First-principles data

formula  symmetry  case  functional  remark  result
the reaction CH3C(CH2)CH3* → CH3C(CH2)CH2* + H* on Ru(0001)  -  -  rev-vdW-DF2  not checked against measurements  energy of reaction with all species adsorbed separately -0.48 eV
sandwich of m-phase HfO2(010) between tungsten (110) slabs (oxygen content raised by 5.6 atoms per nm²)  -  O atom (bonded to 1 Hf at 2.01 Å and 2 W at 2.02 to 2.09 Å; 2.6 Å from the defect's centre; 1.6 Å into the monoclinic HfO2(010) from the electrode's outer plane) at interstitial N (1.7 Å into the monoclinic HfO2(010) from the electrode's outer plane) in a stack  r2SCAN ΔSCF  atoms' shifts narrowly missed their lab check; one small model of the interface; atoms move off their sites  O 1s BE shift vs. the same atom without the defect -0.59 eV
VSi2 (vanadium disilicide)  P6222  (10-13) face, outer planes as cut: Si/V2/Si/Si2 at depths of 0.0/0.3/0.7/1.0 Å  rev-vdW-DF2  not checked against measurements  γ_surf (at mid-range chemical potentials) 2.87 J/m²; γ_surf (Si-poor limit) 2.83 J/m²; γ_surf (Si-rich limit) 2.91 J/m²
a-InGaZnO4  -  Zn atom (bonded to 4 O at 1.94 to 1.99 Å), quenched sample no. 6, free of defects  r²SCAN  such values missed their lab check; a learned potential made the glass  QCC C_Q for Zn-67 -13.8 MHz; electric field gradient asymmetry parameter 0.31
bare TiN(100)  -  TiCl4 adsorbed on a full inhibitor layer of bis(dimethylamino)dimethylsilane (bound by SiMe2(NMe2)2 → SiC4H12N* + C2H6N*; 1.1 per nm²), less one molecule per cell,, 1.78 nm² cell  r2SCAN+rVV10  not checked against measurements; its electronic state is in doubt  energy of molecular adsorption, with negative values meaning bound -4.51 eV
hexagonal boron nitride  -  substitutional W impurity at the B site (WB)  DD-RSH-CAM  spin-orbit coupling matters here, and is left out; less sure for a partly filled d or f shell  (1+/2+) defect level above the top of the valence band 1.46 eV; (1+/2+) defect level below the bottom of the conduction band 5.27 eV; (0/1+) defect level above the top of the valence band 3.90 eV; donor ionization energy (0/1+) 2.83 eV; acceptor ionization energy (1-/0) 4.60 eV; (1-/0) defect level below the bottom of the conduction band 2.13 eV
the reaction CH2NH2* → CH2NH* + H* on Si-terminated NbSi2(10-12)  -  -  harmonic transition-state theory on rev-vdW-DF2  this method missed its lab check on barriers  lg(k_fwd/s⁻¹) at 200 °C 2.1; lg(k_fwd/s⁻¹) at 300 °C 4.0; lg(k_fwd/s⁻¹) at 400 °C 5.3; log₁₀(k_−1/s⁻¹), reverse step, per site with θ = 1 for each reacting adsorbate, T = 300 °C 2.2
amorphous HfO2 bearing 6.7 OH groups per square nanometer  -  surface Hf atom (bonded to 6 O, and to O of the adsorbate; 3.2 Å below the adsorbate-free surface's top heavy atom) beside reacted HCOOH (split into CHO2 (on Hf) and H (on O)), surface coverage 0.84 nm⁻²  r2SCAN+rVV10  one small patch, and a learned potential made the glass; other products may be lower  smallest bonded Hf–O distance 2.02 angstrom; longest Hf–O bond length 2.28 angstrom; length of the Hf-O bond to the adsorbed species 2.23 angstrom
amorphous In-Ga-Zn-O (In:Ga:Zn = 1:1:4)  -  O atom (bonded to 1 Ga and 3 Zn; 3.53 Å from the defect) at an O vacancy (charge 0; the missing O was bonded to 4 Zn; nearest metals Zn at 1.7 Å, Zn at 1.8 Å, Zn at 2.0 Å, Zn at 2.1 Å and Zn at 2.8 Å)  r²SCAN  not checked against measurements; a learned potential made the glass; with the core hole its sign may differ  O 1s binding energy shift in the initial-state approximation, relative to the O mean in the pristine film -0.25 eV; initial-state oxygen 1s core-electron binding energy minus that of the same atom without the defect -0.02 eV
near-interfacial C_i defect in the SiO2-on-4H-SiC(11-20) structure  -  host: amorphous SiO2, depth from interface 1: 4.7 Å, coordination at charge +2: 2 O + 1 Si, at charge -2: 1 O + 2 Si  HSE06  one site in one model; the defect moves or rebonds away from this site  integrated spin density in charge state +1 1 μ_B; nearest-neighbour distance of the C atom (C–O), q = +1 1.175 angstrom; q_IAO(C), charge state +1 -0.07 e; largest local magnetic moment by Hirshfeld analysis, on C, charge state +1 0.46 μ_B
gaseous GaMe2(iPr)  -  name: isopropyldimethylgallium  binary-encounter-Bethe (BEB) theory on Hartree-Fock orbitals with an ωB97M-V threshold  not checked against measurements  Maxwellian electron-impact ionization rate coefficient at Te = 2 eV 4.4e-16 m³/s; Maxwellian electron-impact ionization rate coefficient at Te = 3 eV 3.4e-15 m³/s; Maxwellian electron-impact ionization rate coefficient at Te = 5 eV 2.2e-14 m³/s; Maxwellian electron-impact ionization rate coefficient at Te = 10 eV 1.2e-13 m³/s
Ni(iPr-dad) adsorbed on Ni-terminated δ-Ni2Si(100) (axes b < a < c)  -  iPr-dad: 1,4-diisopropyl-1,4-diazabutadiene  optB88-vdW//rev-vdW-DF2  the same calculation in rev-vdW-DF2 missed its lab check  formation energy ΔEf with respect to solid nickel and gaseous CH4, NH3 and H2 5.50 eV
substitutional nitrogen impurity (N_O) in an amorphous oxide of Ga and Zn in the atomic ratio 1:2  -  charge 0, with N bonded to Ga at 1.91 Å, Zn at 1.95 Å, Zn at 2.04 Å, Zn at 2.10 Å  r²SCAN  a learned potential made the glass  net atomic charge of that N from Bader analysis -1.21 e
Ni(111) with an adatom  -  reaction Ni(PF3)2* → Ni(PF3)2(g) at the added Ni atom (originally bonded to 3 Ni), simulation cell with a 1.30 nm² cross-section parallel to the surface  r2SCAN+rVV10  not checked against measurements; a state may be metastable  desorption energy (E_des) of the etch product 3.31 eV
CH3CH adsorbed on Mo(111)  -  -  rev-vdW-DF2  -  smallest bond length between C of the adsorbate and Mo of the surface 2.14 angstrom; maximum C-H bond length within the adsorbate 1.11 angstrom; length of the C–C bond in the adsorbed state 1.53 angstrom
α-cristobalite SiO2(101) with 4.9 Cl per nm²  -  etch step (*O)3SiCl + HF(g) + NH3(g) → (*O)3SiF + HCl(g) + NH3(g) (HF replacing Cl, with NH3 as the proton's relay), 1.63 nm² cell  transition-state theory on HSE06-D3(BJ)//r2SCAN+rVV10 with a CCSD(T) cluster correction  r2SCAN+rVV10 missed its lab check on barriers; the products lie above the transition state  log₁₀ of the surface reaction rate constant k (s⁻¹) from the adsorbed state at 25 °C 4.3; log₁₀ of the surface reaction rate constant k (s⁻¹) from the adsorbed state at 250 °C 7.0; log₁₀ of the surface reaction rate constant k (s⁻¹) from the adsorbed state at 600 °C 8.4
GaN(10-10) surface with one OH on every surface Ga atom and one H on every surface N atom  -  etch step *Ga + *OH + HF(g) → *Ga-F + H2O(g) (HF turning OH into H2O), computational cell spanning 0.99 nm² in the surface plane  r2SCAN+rVV10  -  highest occupied orbital energy ε_HOMO of the slab relative to E_vac (post-step, any volatile product removed) -6.79 eV; lowest unoccupied energy level of the slab relative to vacuum after the reaction step and removal of any gaseous product -3.91 eV; outward surface dipole change per cell from before to after the step, with any gas-phase product removed -0.14 e Å
near-interface N dangling bond back-bonded to two Al and one Ga for Si3N4 on polar Al0.25Ga0.75N faces  -  0.8 Å into the Al0.25Ga0.75N from interface 2, the N face, (000-1), of Al0.25Ga0.75N against Si3N4, total charge 0, reaction: N-H + H′2 → N-H′ + HH′  r2SCAN+rVV10  one path at one site in one model; an end point may not be fully relaxed; more than one step, with one saddle converged; not checked against measurements  E(TS) w.r.t. isolated passivated site (q = 0) + gas-phase H2 1.08 eV
loss of the CH3C(O)CHC(CH2)O ligand from Ni(CH3C(O)CHC(CH2)O)* to give Ni* + CH3C(O)CHC(CH2)O* on the Si termination of NiSi2(111)  -  -  rev-vdW-DF2  this method puts whole depositions too far uphill  energy of reaction with all species adsorbed separately 0.24 eV
AlN, layered hexagonal, buckling suppressed by constraint, cation-site dopants B (12.5%) and Y (12.5%)  -  stress-free, Al36B6Y6N48 SQS supercell, one configuration  r2SCAN+rVV10  not checked against measurements  energy relative to the wurtzite phase 278.2 meV per formula unit
the reaction CH3NH* → CH3N* + H* on Co/Si-terminated CoSi2(110)  -  -  r2SCAN+rVV10//rev-vdW-DF2  the same calculation in rev-vdW-DF2 missed its lab check  forward activation barrier from the adsorbed reactant 1.15 eV
ZnEt2 adsorbed on bare θ-TaN(0001), ending in Ta  -  not dissociated, surface concentration 1.12E14 cm-2  r2SCAN+rVV10  the surface is metastable, as it has a lower form; at best metastable, as a reacted form is lower in r2SCAN+rVV10  q_ads (Bader, net) -0.70 e; change in surface work function due to the adsorbate -0.45 eV
otherwise H-covered Si(001)-2×1 with rebonded SB steps  -  reaction Si2H5* + H* → SiH2* + SiH4(g) (elimination from an adsorbed fragment; the group's SiH3 leaves with the other site's H) at two neighbouring rebonded atoms at a step's foot (Si-Si2H5 and Si-H), 4.73 nm² cell  HSE06-D3(BJ)//r2SCAN+rVV10 with a CCSD(T) cluster correction  not checked against measurements  E_rxn to fully separated products 1.33 eV; energy change of reaction up to the adsorbed products 1.05 eV; desorption energy of the gaseous product 0.28 eV
hydrogenated amorphous silicon carbonitride (SiCN:H) with 21% H (modelled as Si46N32C26H28)  -  one Ne atom, at one cell's lowest site, centred 2.54 Å from the nearest atom of the undisturbed glass, closest contact Ne to H 2.55 Å  r2SCAN on r2SCAN+rVV10 geometries  not checked against measurements; the glass is a bond-switching model  insertion energy (from the gas phase, negative when bound) -0.06 eV
gaseous RuI2(CO)2⁻  -  doublet, anion of: dicarbonyldiiodoruthenium  ωB97X-D3(BJ)  -  zero-point vibrational energy (ZPVE) 0.495 eV; lowest harmonic vibrational wavenumber 25 cm⁻¹; highest normal-mode frequency (harmonic) 2111 cm⁻¹
In-Ga-O in the amorphous phase (In:Ga at. ratio 1:1)  -  O atom (bonded to 2 In and 1 Ga; 3.90 Å from the defect) at interstitial H (charge -1; as a hydroxyl; nearest metals Ga at 2.4 Å, Ga at 2.5 Å, In at 2.7 Å, In at 2.7 Å and Ga at 2.7 Å)  r²SCAN  not checked against measurements; a learned potential made the glass; metals trap two of the electrons, and in HSE06 such forms are almost never as stable as charge +1; includes a lasting rearrangement of the glass; without the cell's charged background, about 0.2 eV higher per unit of positive charge; with the core hole its sign may differ  O 1s binding energy shift in the initial-state approximation, relative to the O mean in the pristine film -0.14 eV; initial-state oxygen 1s core-electron binding energy minus that of the same atom without the defect 0.13 eV
H-terminated Si(001)-(2×1) with one subsurface Ge atom directly below the reaction site  -  reaction Si2H6(g) + H* → SiH3* + SiH4(g) (exchange with a surface group; the molecule's Si atom gives one of its own H atoms to the leaving group, and takes the surface's) at a surface Si atom, cell cross-section 2.36 nm² parallel to the surface  r2SCAN+rVV10  not checked against measurements  adsorption energy prior to reaction, negative for binding -0.34 eV; energy of reaction between isolated reactants and isolated products -0.29 eV; reaction energy from separated reactants to adsorbed products, before desorption -0.43 eV; desorption energy of the gaseous product 0.14 eV
second transition state for Ge–O bond breaking in GeO2 etching by liquid water (cluster model Ge(OGeH3)(OH)2-OGeH3)  -  3 further explicit waters, in pure water, associative path; at this point: 2 H transfers  ωB97M-V/SMD//B3LYP-D4  -  WBI(Ge–O_leaving) 0.61; IAO-derived charge of the germanium center 1.70 e; leaving O atom charge (IAO) -0.97 e
isolated neutral Nb–Lu atom pair  -  collision: head-on, energy: CM frame, electronic state: lowest found  scalar-relativistic r2SCAN  not checked against measurements  closest-approach distance at 1000 eV 0.696 angstrom; closest-approach distance at 3000 eV 0.515 angstrom
elementary step Rh(CO)2* → Rh(CO)* + CO* on RhAl(110) with mixed Al/Rh termination  -  -  RPBE//rev-vdW-DF2  this method puts whole depositions too far uphill  energy of reaction with all species adsorbed separately 0.16 eV
amorphous In-Ga-Zn-O (In:Ga:Zn = 1:2:1)  -  Zn atom (bonded to 4 O at 1.90 to 2.01 Å), quenched sample no. 1, free of defects  r²SCAN  such values missed their lab check; a learned potential made the glass  QCC C_Q for Zn-67 17.0 MHz; electric field gradient asymmetry parameter 0.69
the gas-phase dissociation ReO3Me⁺ (rearranged) → ReO2Me + O⁺  -  -  ωB97M-V//ωB97X-D3(BJ)  not checked against measurements  D(0 K) 9.91 eV